DFT-r2SCAN run on amorphous phase of In-Ga-Zn-O with 1:2:1 cation stoichiometry, Zn atom (bonded to 4 O; 3.93 Å from the defect) at interstitial H (charge -1; as a hydroxyl; nearest metals Ga at 2.5 Å, Ga at 2.6 Å, Ga at 2.6 Å, Ga at 2.6 Å and In at 2.6 Å) (remark: such values missed their lab check; a learned potential made the glass; metals trap two of the electrons, and in HSE06 such forms are almost never as stable as charge +1) finished: ⁶⁷Zn quadrupolar coupling constant C_Q = -22.1 MHz, quadrupolar asymmetry = 0.51
LAK on r2SCAN geometries run on amorphous InGaZnO4 (a-InGaZnO4), Zn atom (bonded to 4 O; 3.92 Å from the defect) at an O vacancy (charge 0; the missing O was bonded to 1 In and 3 Zn; nearest metals In at 1.6 Å, Zn at 1.8 Å, Zn at 2.2 Å, Zn at 2.6 Å and In at 3.2 Å) (remark: such values missed their lab check; a learned potential made the glass) finished: ⁶⁷Zn quadrupolar coupling constant C_Q = 24.9 MHz
DFT-r2SCAN run on amorphous In-Ga-Zn oxide (In:Ga:Zn = 3:1:2), Zn atom (bonded to 4 O; to 5 O without the defect; 3.70 Å from the defect) at an O vacancy holding one H (charge -1; as H on metal; the missing O was bonded to 3 In and 1 Zn; nearest metals In at 1.7 Å, In at 2.1 Å, In at 2.5 Å, In at 2.7 Å and Zn at 3.7 Å) (remark: such values missed their lab check; a learned potential made the glass; it may ionize in a larger cell; metals trap two of the electrons, and in HSE06 such forms are almost never as stable as charge +1) finished: ⁶⁷Zn quadrupolar coupling constant C_Q = -16.1 MHz, quadrupolar asymmetry = 0.86
DFT-r2SCAN run on amorphous In-Zn-O with In:Zn = 1:3, Zn atom (bonded to 4 O; 2.08 Å from the defect) at an O vacancy holding one H (charge -1; as H on metal; the missing O was bonded to 1 In and 3 Zn; nearest metals Zn at 1.5 Å, Zn at 2.0 Å, Zn at 2.1 Å, In at 2.1 Å and In at 3.5 Å) (remark: such values missed their lab check; a learned potential made the glass; it may ionize in a larger cell; metals trap two of the electrons, and in HSE06 such forms are almost never as stable as charge +1; the sign means little, as η is near 1) finished: ⁶⁷Zn quadrupolar coupling constant C_Q = -29.6 MHz, quadrupolar asymmetry = 0.91
HSE06 on r2SCAN geometries run on amorphous In-Zn-O with In:Zn = 1:1, Zn atom (bonded to 4 O and 1 H; to 4 O without the defect; 1.81 Å from the defect) at interstitial H (charge -1; as H on metal; nearest metals Zn at 1.7 Å, Zn at 1.8 Å, In at 2.8 Å, Zn at 2.9 Å and Zn at 3.1 Å) (remark: such values missed their lab check; a learned potential made the glass; usually not the lowest form at this charge) finished: ⁶⁷Zn quadrupolar coupling constant C_Q = 22.6 MHz
DFT-r2SCAN run on amorphous In-Ga-Zn oxide (In:Ga:Zn = 5:1:3), Zn atom (neighbours O at 1.89, 1.90 and 1.90 Å; nearest metal Zn at 3.06 Å; 2.28 Å from the defect) at an O vacancy (charge +2; the missing O was bonded to 2 In and 2 Zn; nearest metals Zn at 2.3 Å, In at 2.6 Å, Zn at 2.8 Å, In at 2.8 Å and Ga at 3.1 Å) (remark: such values missed their lab check; a learned potential made the glass; includes a lasting rearrangement of the glass) finished: ⁶⁷Zn quadrupolar coupling constant C_Q = 54.9 MHz, quadrupolar asymmetry = 0.23
LAK on r2SCAN geometries run on amorphous Ga-Zn-O with Ga:Zn = 1:5, Zn atom (neighbours O at 1.94, 1.96 and 2.03 Å; H at 1.72 Å; nearest metal Zn at 2.67 Å; 1.72 Å from the defect) at an O vacancy holding one H (charge -1; as H on metal; the missing O was bonded to 4 Zn; nearest metals Zn at 1.4 Å, Zn at 1.6 Å, Zn at 1.8 Å, Zn at 2.2 Å and Zn at 3.6 Å) (remark: such values missed their lab check; a learned potential made the glass; metals trap two of the electrons, and in HSE06 such forms are almost never as stable as charge +1; the sign means little, as η is near 1) finished: ⁶⁷Zn quadrupolar coupling constant C_Q = -23.0 MHz, quadrupolar asymmetry = 0.95
LAK on r2SCAN geometries run on amorphous phase of In-Ga-Zn-O with 5:1:6 cation stoichiometry, Zn atom (bonded to 4 O and 1 H; to 4 O without the defect; 1.80 Å from the defect) at interstitial H (charge -1; as H on metal; nearest metals Zn at 1.7 Å, Zn at 1.8 Å, Zn at 2.7 Å, Zn at 3.1 Å and Zn at 3.2 Å) (remark: such values missed their lab check; a learned potential made the glass; usually not the lowest form at this charge) finished: ⁶⁷Zn quadrupolar coupling constant C_Q = 13.3 MHz
DFT-r2SCAN run on amorphous In-Zn-O with In:Zn = 1:5, Zn atom (with a share of the trapped electrons; neighbours O at 1.95 and 2.03 Å; H at 1.78 Å; nearest metal Zn at 2.42 Å; 1.78 Å from the defect) at an O vacancy holding one H (charge -1; as H on metal; the missing O was bonded to 4 Zn; nearest metals Zn at 1.8 Å, Zn at 1.9 Å, Zn at 2.2 Å, Zn at 2.8 Å and Zn at 3.4 Å) (remark: such values missed their lab check; a learned potential made the glass; it may ionize in a larger cell; metals trap two of the electrons, and in HSE06 such forms are almost never as stable as charge +1) finished: ⁶⁷Zn quadrupolar coupling constant C_Q = 31.3 MHz, quadrupolar asymmetry = 0.49
LAK on r2SCAN geometries run on amorphous phase of In-Ga-Zn-O with 2:1:1 cation stoichiometry, Zn atom (bonded to 4 O; 3.54 Å from the defect) at interstitial H (charge -1; as a hydroxyl; nearest metals Ga at 2.3 Å, Zn at 2.5 Å, In at 2.7 Å, In at 2.8 Å and Zn at 2.8 Å) (remark: such values missed their lab check; a learned potential made the glass; it may ionize in a larger cell; metals trap two of the electrons, and in HSE06 such forms are almost never as stable as charge +1; includes a lasting rearrangement of the glass; the sign means little, as η is near 1) finished: ⁶⁷Zn quadrupolar coupling constant C_Q = 16.6 MHz
HSE06 on r2SCAN geometries run on amorphous phase of In-Ga-Zn-O with 1:1:4 cation stoichiometry, Zn atom (bonded to 4 O; 2.93 Å from the defect) at an O vacancy holding one H (charge +1; as H on metal; the missing O was bonded to 4 Zn; nearest metals Zn at 1.9 Å, Zn at 2.1 Å, Zn at 2.4 Å, Zn at 2.8 Å and Zn at 2.9 Å) (remark: such values missed their lab check; a learned potential made the glass) finished: ⁶⁷Zn quadrupolar coupling constant C_Q = 27.4 MHz
DFT-r2SCAN run on amorphous In-Ga-Zn oxide (In:Ga:Zn = 1:3:2), Zn atom (bonded to 4 O; 3.31 Å from the defect) at an O vacancy holding two H (charge 0; as two H on metals; the missing O was bonded to 2 Ga and 1 Zn; nearest metals Ga at 1.9 Å, Ga at 2.0 Å, Zn at 2.2 Å, Ga at 3.1 Å and Ga at 3.2 Å) (remark: such values missed their lab check; a learned potential made the glass) finished: ⁶⁷Zn quadrupolar coupling constant C_Q = -17.8 MHz, quadrupolar asymmetry = 0.31
r2SCAN with semicore states run on amorphous phase of In-Ga-Zn-O with 2:1:3 cation stoichiometry, Zn atom (bonded to 4 O at 1.92 to 2.07 Å) (the highest in coupling of 3 such), quenched, defect-free, sample ID 2 (remark: such values missed their lab check; a learned potential made the glass) finished: ⁶⁷Zn quadrupolar coupling constant C_Q = 25.2 MHz
HSE06 on r2SCAN geometries run on amorphous Ga-Zn-O with Ga:Zn = 1:1, Zn atom (bonded to 3 O and 1 H; to 4 O without the defect; 1.71 Å from the defect) at an O vacancy holding one H (charge +1; as H on metal; the missing O was bonded to 2 Ga and 2 Zn; nearest metals Zn at 1.8 Å, Zn at 2.0 Å, Ga at 2.5 Å, Zn at 3.0 Å and Ga at 3.0 Å) (remark: such values missed their lab check; a learned potential made the glass) finished: ⁶⁷Zn quadrupolar coupling constant C_Q = -13.8 MHz
LAK on r2SCAN geometries run on amorphous Ga-Zn-O with Ga:Zn = 1:2, Zn atom (bonded to 4 O; 2.21 Å from the defect) at an O vacancy (charge +2; the missing O was bonded to 4 Zn; nearest metals Zn at 2.2 Å, Zn at 2.6 Å, Zn at 3.0 Å, Ga at 3.1 Å and Zn at 3.2 Å) (remark: such values missed their lab check; a learned potential made the glass) finished: ⁶⁷Zn quadrupolar coupling constant C_Q = -20.8 MHz
LAK on r2SCAN geometries run on amorphous phase of In-Ga-Zn-O with 4:2:3 cation stoichiometry, Zn atom (bonded to 4 O; 3.35 Å from the defect) at interstitial H (charge -1; as H on metal; nearest metals In at 1.7 Å, In at 2.4 Å, In at 3.1 Å, Zn at 3.3 Å and Zn at 3.6 Å) (remark: such values missed their lab check; a learned potential made the glass; usually not the lowest form at this charge) finished: ⁶⁷Zn quadrupolar coupling constant C_Q = 22.7 MHz
HSE06 on r2SCAN geometries run on amorphous phase of In-Ga-Zn-O with 1:3:6 cation stoichiometry, Zn atom (bonded to 4 O; 2.66 Å from the defect) at interstitial H (charge -1; as a hydroxyl; nearest metals Zn at 2.4 Å, Zn at 2.4 Å, Zn at 2.6 Å, Zn at 2.7 Å and In at 2.7 Å) (remark: such values missed their lab check; a learned potential made the glass; it may ionize in a larger cell; metals trap two of the electrons, and in HSE06 such forms are almost never as stable as charge +1) finished: ⁶⁷Zn quadrupolar coupling constant C_Q = 19.2 MHz
HSE06 on r2SCAN geometries run on amorphous phase of In-Ga-Zn-O with 1:1:2 cation stoichiometry, Zn atom (bonded to 4 O; 3.26 Å from the defect) at interstitial H (charge -1; as a hydroxyl; nearest metals Zn at 2.4 Å, Zn at 2.5 Å, In at 2.7 Å, Zn at 2.8 Å and Zn at 3.3 Å) (remark: such values missed their lab check; a learned potential made the glass; metals trap two of the electrons, and in HSE06 such forms are almost never as stable as charge +1; includes a lasting rearrangement of the glass) finished: ⁶⁷Zn quadrupolar coupling constant C_Q = 20.5 MHz